When rock salt ZnO with Hf on 4.17% of the cation sites and compensating vacancies on 4.17% of the cation sites (stress-free, one quasi-random Zn44Hf2O48 cell) is calculated with r2SCAN+rVV10, the average Bader charge per Hf atom is 2.66 e, the average Bader charge per Zn atom is 1.34 e and the average Bader charge per O atom is -1.34 e.
We ran r2SCAN+rVV10 on N-doped monoclinic HfO2 (P21/c) with N on 3.12% of anion sites and charge-compensating vacancies on 1.56% of O sites (in-plane lattice fixed to that of the (001)-oriented polar phase under 0% biaxial strain, own lowest-energy orientation, Hf32O61N2 supercell) and found that its average Bader charge per Hf atom is 2.71 e, its average Bader charge per N atom is -1.76 e and its average Bader charge per O atom is -1.36 e.
We ran r2SCAN+rVV10 on non-polar orthorhombic (Pbcn) Hf0.5Zr0.5O2 with Se on 3.12% of the anion sites (zero external stress, random alloy modelled by one Hf16Zr16O62Se2 SQS) and found that its average Bader charge per Hf atom is 2.72 e, its average Bader charge per Zr atom is 2.67 e, its average Bader charge per O atom is -1.36 e and its average Bader charge per Se atom is -1.06 e.